Simulation summary

Calculations on Rb2NaRhCl6 (P-3m1) with LDA yield a calculated minimum direct band gap of 1.728 eV.
With r²SCAN+D3(BJ), we obtain for AGS(010) (Pmn2_1) (15.8 Å film) a calculated minimum direct band gap of 0.365 eV. When bulk AgGaS2 (chalcopyrite, I-42d) is measured, the band gap is 2.7 eV (298 K).